First-principles data

Task: estimate the HSE06 result for As_2O≡Ga• near Al2O3 on cation-terminated In0.5Ga0.5As(001) (0.5 Å into the In0.5Ga0.5As from interface 2, the lower cation-terminated (001) face of In0.5Ga0.5As against Al2O3, total charge 0, reaction: Ga-H → H in one of that atom's back bonds) (remark: one path at one site in one model; the bonds that change differ from those named; not checked against measurements).
Answer: activation barrier in the forward direction 1.48 eV, reverse barrier 0.79 eV and ΔE = E_final − E_initial 0.69 eV

Task: estimate the HSE06 result for a regular Si-O bond near the interface of SiO2 on the polar faces of GaN (1.3 Å into the amorphous SiO2 from interface 1, the Ga face, (0001), of GaN against SiO2, total charge 0, reaction: Si-O + H2O → Si-OH + H-O) (remark: one path at one site in one model; an end point may not be fully relaxed; more than one step, with one saddle converged; not checked against measurements).
Answer: activation barrier in the forward direction 2.17 eV

Task: estimate the HISS result for an O vacancy near the interface of SiO2 on Si(001) (0.0 Å into the Si from interface 1, total charge +1, reaction: Si-H-Si → Si-Si + H on a nearby anion) (remark: one path at one site in one model; more than one step, with one saddle converged; not checked against measurements).
Answer: activation barrier in the forward direction 1.71 eV and reverse barrier 1.37 eV

Task: estimate the HSE06 result for a dangling bond on a Si atom back-bonded to three Si, near the interface between SiO2 and Si-strained Si0.75Ge0.25(001) (0.8 Å into the Si0.75Ge0.25 from interface 2, total charge 0, reaction: Si-H + HF → Si-F + H2) (remark: one path at one site in one model; not checked against measurements).
Answer: activation barrier in the forward direction 1.51 eV, reverse barrier 1.78 eV and ΔE = E_final − E_initial -0.27 eV